Computed values

* AuCu3-type YPd3: HSE06 density of electronic states g(E) within roughly 0.4 eV on either side of the Fermi level 0.285 states/eV per atom
* Nb2B3 in Cmcm, niobium-site nickel (Ni(Nb)) (12-fold site), x_Ni = 25%: r2SCAN lattice constant a 3.304 Å, b-axis length 19.18 Å, cell parameter along the c axis 3.096 Å, mean distance between the dopant and its 12 nearest neighbours 2.423 Å, volume change per atom -2.708 %
* HfTiSi4 in Pmma: PBEsol lowest zone-centre optic mode frequency (negative when imaginary) 92.97 1/cm
* LiZn2GaSe4 in I-42m: DD-PBE0 calculated VBM–CBM gap 2.68 eV
* ScSbSe3, antimony-site lead (Pb(Sb)) in a sheet, 1 out of 4: HSE06 calculated largest eigenvalue gap in the neighborhood of the Fermi level 1.148 eV, calculated HOMO-LUMO gap 0.000 eV
* LaSc2In3 in P4/mmm: r2SCAN lattice constant a 3.655 Å, cell parameter along the c axis 11.24 Å, calculated density 6.341 g/cc, mean NN distance 3.142 Å, minimum interatomic distance 3.086 Å
* CrFe17Ge6 in C2: r2SCAN density of electronic states g(E) within roughly 0.4 eV on either side of the Fermi level 0.534 states/eV per atom, spin polarization ratio near the Fermi energy -16.85 %, largest atomic spin magnetic moment 2.515 μB
* rutile vanadium dioxide: r2SCAN density of electronic states g(E) within roughly 0.4 eV on either side of the Fermi level 0.463 states/eV per atom, spin polarization ratio near the Fermi energy 99.59 %, largest atomic spin magnetic moment 0.959 μB
* In3GaN2As2 in Amm2, neutral arsenic vacancy (V(As)), 32-atom simulation cell, with respect to the elemental phases: PET-OMat-S (machine-learned potential) formation energy E_f 0.40 eV
* Ru2CoAl2 in I4/mmm, (001) surface, 21.1 Å thin film: PBEsol surface formation energy 1.43 J/m²
* WIr3, slab cut parallel to the (100) plane, ~9 Å thick ({0001} of the parent hexagonal lattice), outermost Ir replaced by Co: HISS calculated VBM–CBM gap 0.00 eV
* Fe2AlSi in P4/mmm, (110) surface, 7.9 Å film: MGGAC density of electronic states g(E) within roughly 0.2 eV on either side of the Fermi level 0.447 states/eV per atom, spin polarization ratio near the Fermi energy -10.42 %, largest atomic spin magnetic moment 2.449 μB